PBE+D3(BJ) gives GaIn3Te2S2 in P3m1, #156 (biaxial ε_∥ = +1.5%, (0001) plane) an energy difference ΔE with respect to the unstrained lattice of 2.914 meV atom⁻¹ and a half-trace of the in-plane stress tensor (compression negative) of 1.067 GPa.

DFT-PBEsol predicts that SnTiCd2O6 in R3, #146 (biaxial ε_∥ = +0.8%, (0001) plane) has an energy difference ΔE with respect to the unstrained lattice of 1.066 meV atom⁻¹ and a half-trace of the in-plane stress tensor (compression negative) of 2.368 GPa.

PET-OMat-S+D3(BJ) (machine-learned potential) gives Ga4SeS3 in P3m1, #156 (uniaxially strained by +2.4% along [1-100]) an energy difference ΔE with respect to the unstrained lattice of 3.858 meV atom⁻¹ and a uniaxial stress (+ tensile, − compressive) of 2.251 GPa.

DFT (r2SCAN) gives VTi3HfN5 in Cm, #8 (biaxial ε_∥ = +2%, (100) plane) (remark: doubtful) an energy difference ΔE with respect to the unstrained lattice of 12.65 meV atom⁻¹.

SevenNet-0 (machine-learned potential) gives Ti2GeSi3 in C2, #5 (shear strain of +1.5% between the [100] and [010] directions) an energy difference ΔE with respect to the unstrained lattice of 0.533 meV atom⁻¹ and a σ_shear of 0.778 GPa.

DFT-PBEsol predicts that Y2PCl3 in P4/mmm, #123 (biaxial ε_∥ = -0.75%, (100) plane) has an energy difference ΔE with respect to the unstrained lattice of 1.750 meV atom⁻¹ and a half-trace of the in-plane stress tensor (compression negative) of -1.333 GPa.

PET-OMat-S (machine-learned potential) predicts that Ge5Si3 in P3m1 (-1.2% biaxial strain in the (0001) plane) has an energy difference ΔE with respect to the unstrained lattice of 3.522 meV atom⁻¹ and a half-trace of the in-plane stress tensor (compression negative) of -2.139 GPa.

DFT-PBE predicts that Ta2Nb4C3 in P-3m1 (+1.5% uniaxial strain along [1-100]) has an energy difference ΔE with respect to the unstrained lattice of 3.285 meV atom⁻¹ and a uniaxial stress (+ tensile, − compressive) of 4.758 GPa.